Simulation summary

According to HISS, an O vacancy near the interface of amorphous Al2O3 on amorphous InGaZn4O7 (1.0 Å into the amorphous InGaZn4O7 from interface 1, at a site bonded to 1 Al + 2 Ga + 1 Zn) (remark: one site in one model; one charge is only metastable; the glass itself may hold the carrier; not converged with the cell's size; a lower structure may be missing; the same calculation in HSE06 missed its lab check) has a (+2/+1) charge transition level above the a-InGaZn4O7 VBM of 3.76 eV.
According to HSE, V_Zn decorated with H near the a-HfO2/a-InGaZn4O7 interface (at a depth of 2.2 Å in amorphous InGaZn4O7 from interface 1) (remark: one site in one model; a metastable level; the passivant doesn't stay bonded at the defect; the defect moves or rebonds away from this site; includes a wider rearrangement of the stack; its depth differs with its charge; this method missed its lab check) has a (+1/-1) charge transition level above the a-InGaZn4O7 VBM of 1.26 eV.